Ti3Zn3N (Fd-3m), Mg substituting for Zn (6-fold site), 1 in 12; DFT-HSE06; ΔE<sub>sub</sub>: 0.9 eV
Mg2Cu3P (P63/mmc), Ag substituting for Mg, 1 in 12; DFT-r2SCAN; ΔE<sub>sub</sub>: 0.4 eV
A15 V<sub>3</sub>Au (Pm-3n), Cr<sub>V</sub>, 1 out of 24; SevenNet-0 (machine-learned potential); ΔE<sub>sub</sub>: 0.2 eV
Ta<sub>2</sub>Pt<sub>9</sub>In (P4/mmm), Zr<sub>Ta</sub>, 1 out of 4; DFT-PBEsol; ΔE<sub>sub</sub>: -1.8 eV
orthorhombic BeSiN<sub>2</sub>, As<sub>N</sub> (site 2 of 2), 1 out of 32; DFT (LDA) (remark: doubtful: it includes the strain energy of another functional's geometry); ΔE<sub>sub</sub>: 7.0 eV
MgCu<sub>2</sub> (P6<sub>3</sub>/mmc), Ag<sub>Mg</sub>, 1 out of 12; AM05 (remark: doubtful: it includes the strain energy of another functional's geometry); ΔE<sub>sub</sub>: 0.4 eV
HgI<sub>2</sub>Cl (P1), Te<sub>I</sub> (site 3 of 4), 1 out of 16; N12 (remark: doubtful: it includes the strain energy of another functional's geometry); ΔE<sub>sub</sub>: 1.0 eV
TiCu2 (P6/mmm), Mg substituting for Ti, 1 in 9; PET-OMAD-S (machine-learned potential); ΔE<sub>sub</sub>: 1.1 eV
AgAl<sub>7</sub> (Fm-3m), Sn<sub>Al</sub> (next to 2 Ag and 10 Al), 1 out of 28; MS-B86bl (remark: doubtful: it includes the strain energy of another functional's geometry); ΔE<sub>sub</sub>: 0.5 eV
CdHgSSe (P3m1), Te substituting for S (next to 4 Cd), 1 in 9; DFT-HSE06 (remark: doubtful: it includes the strain energy of another functional's geometry); ΔE<sub>sub</sub>: 0.5 eV
Nb<sub>2</sub>MnSi<sub>2</sub> (P4/mbm), Ge<sub>Si</sub>, 1 out of 12; DFT-PBEsol (remark: not the ground state); ΔE<sub>sub</sub>: 0.7 eV
Ti<sub>3</sub>IrRhIn<sub>3</sub> (P3), Ru<sub>Rh</sub>, 1 out of 6; PET-OMat-S (machine-learned potential); ΔE<sub>sub</sub>: 0.5 eV